Simulation summary

wurtzite-derived Zn2PN3 (+1% (001) biaxial strain) was studied in DSH, where its calculated lowest direct bandgap equals 5.400 eV.

Within TPSS, Fe1 H6 Mg2 (space group Fm-3m) (under +6.75% shear between [110] and [001]) is found to have a calculated lowest direct bandgap of 2.069 eV.

Within r²SCAN+rVV10, Sc2Si4O11 (space group P-1) (at 3 GPa) is found to have a calculated lowest direct bandgap of 4.719 eV.

I6 Pd1 S2 (space group P-1) was studied in DFT-HSE06, where its calculated lowest direct bandgap equals 1.633 eV.

Within HSE06+D3, S1 Sb2 Te2 (space group P2/m) (+2% uniaxial deformation along [010], cell otherwise fixed) is found to have a calculated lowest direct bandgap of 0.617 eV, a median optical transition energy of 2.325 eV, a total energy per atom referenced to zero strain of 2.774 meV per atom and a uniaxial stress σ (positive in tension) of 1.482 GPa.

Ag2 O3 Se1 Si1 Sr1 (space group P1) was studied in HSE12, where its calculated lowest direct bandgap equals 2.537 eV and its direction-averaged hole mass mh (harmonic mean) equals 0.876 m0.

Within HSEsol, Ba2 Ca1 O6 Se1 (space group Fm-3m) is found to have a calculated lowest direct bandgap of 4.599 eV.

Within PBE0, BClBrI (space group P21/m) (-0.5% biaxial strain in the (010) plane) is found to have a calculated lowest direct bandgap of 5.413 eV.

C4H7BrINTe2 (space group Cc) (+2% axial strain in the [001] direction) was studied in DFT-HSE06, where its calculated lowest direct bandgap equals 2.797 eV, its direction-averaged hole mass mh (harmonic mean) equals 2.427 m0, its total energy per atom referenced to zero strain equals 0.154 meV per atom and its uniaxial stress σ (positive in tension) equals 0.112 GPa.

Within HSE06+D3, Ga3 S1 Se2 (space group P3m1) (+1.5% (0001) biaxial strain) is found to have a calculated lowest direct bandgap of 1.584 eV, a direction-averaged hole mass mh (harmonic mean) of 0.404 m0, a total energy per atom referenced to zero strain of 3.913 meV per atom and an average of the two in-plane principal stresses (tension taken as positive) of 1.825 GPa.

KGaBr6 (space group P1) (-3% uniaxial strain along [001]) was studied in DFT-HSE06, where its calculated lowest direct bandgap equals 3.448 eV.

Within DD-r²SCANH, Ca2HgC3N6 (space group C2/m) (on the lattice of Cd2HgC3N6) is found to have a calculated lowest direct bandgap of 4.020 eV.

C6HF2N3O6 (space group C2) (at 1.5 GPa) was studied in HSE06+D3, where its calculated lowest direct bandgap equals 4.307 eV and its direction-averaged hole mass mh (harmonic mean) equals 3.152 m0.

Within DFT-PBEsol, 21R-SiC (under +2.25% shear between [1-100] and [0001]) is found to have a calculated lowest direct bandgap of 2.781 eV. In the lab, unstrained SiC (3C, F-43m) shows a smallest direct gap of 6.0 eV (298 K).

Al2 As1 In1 N1 P1 (space group Pm) was studied in DFT-HSE06, where its calculated lowest direct bandgap equals 0.323 eV.

Mg1 Pb1 Se2 (space group Pmmn) (under +3% shear between [010] and [100]) was studied in mBEEF, where its calculated lowest direct bandgap equals 1.714 eV.

Ca1 Pb1 Sr1 (space group Pnma) was studied in DFT-r2SCAN, where its calculated lowest direct bandgap equals 0.591 eV.

Pb1 S2 (space group P21/c) was studied in DFT (LDA), where its calculated lowest direct bandgap equals 1.023 eV.

Ca1 O4 P2 (space group I4/mmm) was studied in DFT-HSE06, where its calculated lowest direct bandgap equals 2.009 eV and its direction-averaged hole mass mh (harmonic mean) equals 0.727 m0.

Lu2 O5 Sr2 (space group P4/mmm) was studied in HISS+SOC, where its calculated lowest direct bandgap equals 4.575 eV.

Within DD-RSH-CAM, CsKTeF6 (space group P312) is found to have a calculated lowest direct bandgap of 8.460 eV and a median optical transition energy of 15.82 eV.

Mn2RuC6N6 (space group P-31m) was studied in HSE12s, where its calculated lowest direct bandgap equals 4.975 eV and its largest on-site spin moment equals 4.579 Bohr magnetons.

Bi1 La1 Na2 S4 (space group P-1) was studied in vdW-DF-C09, where its calculated lowest direct bandgap equals 2.669 eV.

Within GW (G₀W₀@r²SCAN), Pb4 S5 Sn1 (space group R-3m) (under +2.25% shear between [11-20] and [1-100]) is found to have a calculated lowest direct bandgap of 0.419 eV.

Within DFT-HSE06, 3R-YCuO2 (+1% (0001) biaxial strain) is found to have a calculated lowest direct bandgap of 4.047 eV, a direction-averaged hole mass mh (harmonic mean) of 2.608 m0, a total energy per atom referenced to zero strain of 1.643 meV per atom and an average of the two in-plane principal stresses (tension taken as positive) of 2.017 GPa.

Cl6 Li2 Ti1 (space group P-31m) was studied in HSE06+D3, where its calculated lowest direct bandgap equals 3.636 eV.

Ag3 K1 Na2 O6 (space group C2/m) was studied in DFT-HSE06, where its calculated lowest direct bandgap equals 2.213 eV.

Within DFT-HSE06, K3SiTe3 (space group C2/m) is found to have a calculated lowest direct bandgap of 2.933 eV.

F6 Li2 Pb1 (space group R3) was studied in TASK, where its calculated lowest direct bandgap equals 4.828 eV.

Within DFT-HSE06, Ca3 Ga2 O6 (space group I4/mmm) is found to have a calculated lowest direct bandgap of 4.117 eV and a median optical transition energy of 10.35 eV.

Within rev-vdW-DF2, CsNaBr2 (space group P4/nmm) is found to have a calculated lowest direct bandgap of 3.882 eV.

Within DFT-PBEsol, Be2 Cd3 S1 Te4 (space group Cm) is found to have a calculated lowest direct bandgap of 1.157 eV.